DFT results

compound & space group & case & functional & remark & result \\
\hline
inverse spinel zinc orthostannate & P4122 & nickel on the tin site & r2SCAN with HSE06 band edges & less sure for a partly filled d or f shell; the host's gap may be too narrow; this method missed its lab check & transition level above valence band (0/-1) 2.25 eV; transition level below conduction band (0/-1) 1.02 eV; transition level above valence band (-1/-2) 2.86 eV; transition level below conduction band (-1/-2) 0.42 eV \\
nitrided SiO2/4H-SiC(11-20) & - & N atom (bonded to 1 H at 1.03 Å and 3 Si at 1.84 to 1.87 Å; bonded to the added H; 1.1 Å into the 4H-SiC from the interface) at interstitial H (charge +1; 1.9 Å into the 4H-SiC from the interface) in a stack & HSE06 ΔSCF & atoms' shifts narrowly missed their lab check; one small model of the interface & core-level N 1s binding energy (from the valence band maximum of 4H-SiC, calibrated to one measured line) 398.40 eV \\